Calculated properties

monoclinic MgMnO2(OH)2 (P21/c) was studied in r²SCAN+rVV10, where its calculated min. direct gap equals 1.98 eV. Lu3O3(BO3) (Cmc21) was studied in PBE, where its calculated min. direct gap equals 2.93 eV. Na2Pd(SeO4)2 (P-1) was studied in PBE, where its calculated min. direct gap equals 1.70 eV. Within HSE06, cubic Ba2LuVO6 (Fm-3m) is found to have a calculated min. direct gap of 2.91 eV.